* Hf2CSn (R3m, no. 160), (11-20) facet, d_slab = 9.9 Å: HSE06 density of states N(E) averaged over approximately EF ± 0.2 eV 0.426 states/eV per atom
* CaNiSb2 (P4/nmm, no. 129), (100) facet, d_slab = 6.5 Å: mBEEF density of states N(E) averaged over approximately EF ± 0.2 eV 0.732 states/eV per atom
* CaZnSi (P63/mmc, no. 194), (11-20) facet, d_slab = 4.2 Å: LDA density of states N(E) averaged over approximately EF ± 0.2 eV 0.213 states/eV per atom
* Nb5Cu (P4/mmm, no. 123): rev-vdW-DF2 density of states N(E) averaged over approximately EF ± 0.2 eV 0.981 states/eV per atom
* La3Ta2N6 (I4/mmm, no. 139), (101) facet, d_slab = 11.9 Å: optB88-vdW density of states N(E) averaged over approximately EF ± 0.2 eV 0.170 states/eV per atom
* Ti2FeIn, (110) film, about 8 Å thick (on the ordered crystal's own axes): LDA density of states N(E) averaged over approximately EF ± 0.2 eV 0.955 states/eV per atom
* MgAg2In (Fm-3m, no. 225), (110) facet, d_slab = 9.4 Å: r2SCAN density of states N(E) averaged over approximately EF ± 0.2 eV 0.271 states/eV per atom
* Hf2TiSi2 (P4/mbm, no. 127), (100) facet, d_slab = 10.1 Å: PBEsol density of states N(E) averaged over approximately EF ± 0.2 eV 1.019 states/eV per atom
* CaAg2Zn2 (I4/mmm, no. 139): r2SCAN density of states N(E) averaged over approximately EF ± 0.2 eV 0.412 states/eV per atom
* Sr2Sn2Bi, (110)-oriented film, thickness ≈ 9 Å, indices referred to the ordered cell, Ge substituted for the outermost Sn: PBEsol (remark: doubtful) density of states N(E) averaged over approximately EF ± 0.2 eV 0.690 states/eV per atom
* SrZrPt2 (P4/mmm, no. 123), (110) facet, d_slab = 12.0 Å: r2SCAN+SOC density of states N(E) averaged over approximately EF ± 0.2 eV 0.615 states/eV per atom
* Co2PtNi8 (C2/m, no. 12), (100) facet, d_slab = 18.4 Å: r2SCAN density of states N(E) averaged over approximately EF ± 0.2 eV 1.048 states/eV per atom, spin polarization P close to the Fermi level -72.83 %, largest atomic spin magnetic moment 2.187 μ_B
* MgIr4 (I4/m), (110) surface, 12.9 Å film: r2SCAN density of states N(E) averaged over approximately EF ± 0.2 eV 0.767 states/eV per atom
* Ca2ScPd3 (P4/mmm, no. 123): r2SCAN+SOC density of states N(E) averaged over approximately EF ± 0.2 eV 0.542 states/eV per atom
* BaSrRhO3 (C2/m), (100) surface, 19.6 Å film: r2SCAN+D3(BJ) density of states N(E) averaged over approximately EF ± 0.2 eV 0.353 states/eV per atom
* TiCoAl (I4mm, no. 107), (100) facet, d_slab = 5.6 Å: HISS density of states N(E) averaged over approximately EF ± 0.2 eV 0.344 states/eV per atom, spin polarization P close to the Fermi level 31.94 %, largest atomic spin magnetic moment 1.795 μ_B